Computed values

Q: What does ωB97M-V//ωB97X-D3(BJ) give for the gas-phase dissociative ionization e⁻ + Te(NH2)(OtBu) → Te(NH2) + OtBu⁺ (rearranged) + 2 e⁻ (remark: not checked against measurements)?
A: The thermochemical reaction threshold ΔE(0 K) is 8.17 eV.

Q: What does B2GP-PLYP-D3(BJ)//ωB97X-D3(BJ) give for the gas-phase dissociative ionization e⁻ + Co(CO)2(NO)(py) → Co(CO)2(py) + NO⁺ + 2 e⁻ (py: pyridine) (remark: not checked against measurements; spin-contaminated)?
A: The thermochemical reaction threshold ΔE(0 K) is 11.44 eV.

Task: estimate the CCSD(T)//ωB97X-D3(BJ) result for the gas-phase ion-pair formation e⁻ + Ir(allyl)(CO)2 → Ir(CO)2⁻ + allyl⁺ + e⁻ (remark: not checked against measurements).
Answer: thermochemical reaction threshold ΔE(0 K) 9.47 eV

Q: What does CCSD(T)//ωB97X-D3(BJ) give for the gas-phase dissociative ionization e⁻ + C2F5CH=CH2 → CF3CF2CHCH + H⁺ + 2 e⁻ (parent molecule: 3,3,4,4,4-pentafluoro-1-butene)?
A: The thermochemical reaction threshold ΔE(0 K) is 18.39 eV.

Q: What does PBE0-D3(BJ)//ωB97X-D3(BJ) give for the gas-phase dissociative electron attachment e⁻ + Sb(NEtMe)2(OH) → Sb(NEtMe)2⁻ + OH (remark: not checked against measurements)?
A: The thermochemical reaction threshold ΔE(0 K) is 2.48 eV.

Q: What does r²SCAN-D4//ωB97X-D3(BJ) give for the gas-phase dissociative electron attachment e⁻ + GaH2(hmds) → GaH2⁻ + hmds (hmds: bis(trimethylsilyl)amido) (remark: not checked against measurements)?
A: The thermochemical reaction threshold ΔE(0 K) is 2.76 eV.

Task: estimate the CCSD(T)//ωB97X-D3(BJ) result for the gas-phase dissociative ionization e⁻ + TiCl4(NCMe) → TiCl4 + MeCN⁺ + 2 e⁻ (NCMe: acetonitrile) (remark: not checked against measurements; some of this molecule's thresholds have a large triples correction).
Answer: thermochemical reaction threshold ΔE(0 K) 12.54 eV

Q: What does ωB97M-V//ωB97X-D3(BJ) give for the gas-phase dissociative electron attachment e⁻ + Ti(CH2Ph)Cl3 → TiCl3⁻ + CH2Ph (remark: not checked against measurements)?
A: The thermochemical reaction threshold ΔE(0 K) is -0.48 eV.

Task: estimate the CCSD(T)//ωB97X-D3(BJ) result for the gas-phase dissociative electron attachment e⁻ + IrF(CO)3 → Ir(CO)3⁻ + F (remark: not checked against measurements).
Answer: thermochemical reaction threshold ΔE(0 K) 2.12 eV

Task: estimate the B2GP-PLYP-D3(BJ)//ωB97X-D3(BJ) result for the reaction Mn(SiH3)(CO)5(g) + e⁻ → Mn(CO)5(g) + SiH3⁻(g) (remark: not checked against measurements).
Answer: thermochemical reaction threshold ΔE(0 K) 1.40 eV

Task: estimate the r²SCAN-D4//ωB97X-D3(BJ) result for the gas-phase ion-pair formation e⁻ + Pt(MeCp)HMe2 → Pt(MeCp)Me2⁺ + H⁻ + e⁻ (remark: not checked against measurements).
Answer: thermochemical reaction threshold ΔE(0 K) 8.75 eV

Q: What does PBE0-D3(BJ)//ωB97X-D3(BJ) give for the gas-phase dissociative ionization e⁻ + CrO2H(NMe2) → Cr(O)H(NMe2)⁺ + O + 2 e⁻ (remark: not checked against measurements; the double hybrid and the other functionals disagree)?
A: The thermochemical reaction threshold ΔE(0 K) is 12.98 eV.

Q: What does ωB97M-V//ωB97X-D3(BJ) give for the gas-phase ion-pair formation e⁻ + YEt2(OH) → YEt(OH)⁺ (rearranged) + C2H5⁻ + e⁻ (remark: not checked against measurements)?
A: The thermochemical reaction threshold ΔE(0 K) is 8.26 eV.

Q: What does PBE0-D3(BJ)//ωB97X-D3(BJ) give for the gas-phase dissociative ionization e⁻ + Co(CO)2(NO)(py) → Co(CO)(NO)(py)⁺ + CO + 2 e⁻ (py: pyridine) (remark: not checked against measurements)?
A: The thermochemical reaction threshold ΔE(0 K) is 7.59 eV.

Q: What does CCSD(T)//ωB97X-D3(BJ) give for the gas-phase dissociative ionization e⁻ + SnCl2(NMe2) → SnCl2 + NMe2⁺ (rearranged) + 2 e⁻ (remark: not checked against measurements)?
A: The thermochemical reaction threshold ΔE(0 K) is 6.78 eV.

Task: estimate the ωB97M-V//ωB97X-D3(BJ) result for the gas-phase dissociative electron attachment e⁻ + La(OH)(OEt)2 → La(OH)(OEt) + OEt⁻ (remark: not checked against measurements).
Answer: thermochemical reaction threshold ΔE(0 K) 3.10 eV

Task: estimate the ωB97M-V//ωB97X-D3(BJ) result for the gas-phase dissociative ionization e⁻ + YCl2(NEt2) → YCl2 + NEt2⁺ (rearranged) + 2 e⁻ (remark: not checked against measurements).
Answer: thermochemical reaction threshold ΔE(0 K) 8.93 eV

Task: estimate the r²SCAN-D4//ωB97X-D3(BJ) result for the gas-phase dissociative ionization e⁻ + WCl5(NMe3) → WCl4(NMe3)⁺ + Cl + 2 e⁻ (remark: not checked against measurements).
Answer: thermochemical reaction threshold ΔE(0 K) 9.93 eV

Task: estimate the r²SCAN-D4//ωB97X-D3(BJ) result for the gas-phase dissociative electron attachment e⁻ + CoCp(SMe2) → CoCp⁻ + Me2S (remark: not checked against measurements; a structure keeps a stray imaginary mode).
Answer: thermochemical reaction threshold ΔE(0 K) 0.72 eV

Task: estimate the r²SCAN-D4//ωB97X-D3(BJ) result for the gas-phase dissociative electron attachment e⁻ + MoCl5(OSiMe3) → MoCl4(OSiMe3) + Cl⁻ (remark: not checked against measurements).
Answer: thermochemical reaction threshold ΔE(0 K) -1.82 eV

Q: What does B2GP-PLYP-D3(BJ)//ωB97X-D3(BJ) give for the gas-phase dissociative electron attachment e⁻ + MoCl4(thf)2 → MoCl3(thf)2⁻ + Cl (thf: tetrahydrofuran) (remark: not checked against measurements)?
A: The thermochemical reaction threshold ΔE(0 K) is 1.69 eV.

Task: estimate the r²SCAN-D4//ωB97X-D3(BJ) result for the gas-phase dissociative ionization e⁻ + MnCp(CO)2(NH3) → MnCp(CO)2 + NH3⁺ + 2 e⁻ (remark: not checked against measurements; the double hybrid and the other functionals disagree; a ground state's spin is unsure).
Answer: thermochemical reaction threshold ΔE(0 K) 11.12 eV

Task: estimate the CCSD(T)//ωB97X-D3(BJ) result for the gas-phase dissociative ionization e⁻ + InCl(NEt2) → In(NEt2) + Cl⁺ + 2 e⁻ (remark: not checked against measurements).
Answer: thermochemical reaction threshold ΔE(0 K) 15.21 eV

Q: What does r²SCAN-D4//ωB97X-D3(BJ) give for the gas-phase dissociative electron attachment e⁻ + AlMe2(NC4H8) → AlMe(NC4H8) + CH3⁻ (ligand: pyrrolidino) (remark: not checked against measurements)?
A: The thermochemical reaction threshold ΔE(0 K) is 3.41 eV.

Task: estimate the PBE0-D3(BJ)//ωB97X-D3(BJ) result for the gas-phase dissociative ionization e⁻ + NbPhF4 → NbF4⁺ + Ph + 2 e⁻ (remark: not checked against measurements).
Answer: thermochemical reaction threshold ΔE(0 K) 10.93 eV

Task: estimate the r²SCAN-D4//ωB97X-D3(BJ) result for the gas-phase dissociative ionization e⁻ + SbH2(OSiMe3) → SbH(OSiMe3)⁺ + H + 2 e⁻ (remark: not checked against measurements).
Answer: thermochemical reaction threshold ΔE(0 K) 10.18 eV

Q: What does r²SCAN-D4//ωB97X-D3(BJ) give for the gas-phase dissociative ionization e⁻ + IrCp(NCMe) → IrCp⁺ + MeCN + 2 e⁻ (NCMe: acetonitrile) (remark: not checked against measurements)?
A: The thermochemical reaction threshold ΔE(0 K) is 9.80 eV.

Task: estimate the r²SCAN-D4//ωB97X-D3(BJ) result for the gas-phase dissociative ionization e⁻ + La(vinyl)3 → La(vinyl)2 + C2H3⁺ + 2 e⁻ (remark: not checked against measurements).
Answer: thermochemical reaction threshold ΔE(0 K) 11.83 eV

Task: estimate the B2GP-PLYP-D3(BJ)//ωB97X-D3(BJ) result for the gas-phase dissociative electron attachment e⁻ + ScCp2Br → ScCp2 + Br⁻ (remark: not checked against measurements).
Answer: thermochemical reaction threshold ΔE(0 K) 1.33 eV

Q: What does PBE0-D3(BJ)//ωB97X-D3(BJ) give for the gas-phase ion-pair formation e⁻ + Se(NH2)(NHtBu) → Se(NH2)⁻ + NHtBu⁺ (rearranged) + e⁻ (remark: not checked against measurements)?
A: The thermochemical reaction threshold ΔE(0 K) is 5.79 eV.

Task: estimate the ωB97M-V//ωB97X-D3(BJ) result for the gas-phase dissociative electron attachment e⁻ + Pt(MeCp)HMe2 → PtHMe2⁻ + MeCp (remark: not checked against measurements).
Answer: thermochemical reaction threshold ΔE(0 K) 1.30 eV

Q: What does CCSD(T)//ωB97X-D3(BJ) give for the gas-phase dissociative electron attachment e⁻ + GaCl3(OMe2) → GaCl2(OMe2)⁻ (as loosely held pieces) + Cl (remark: not checked against measurements)?
A: The thermochemical reaction threshold ΔE(0 K) is 1.90 eV.